First-principles data

When Al2Ga4P2As3Sb (Cm) is calculated with PET-MAD-S 1.6 (machine-learned potential), the volume per atom is 23 Å^3/atom.

We ran DFT-PBE on luzonite Al0.25Ga0.75As (P-43m) and found that its volume per atom is 24 Å^3/atom.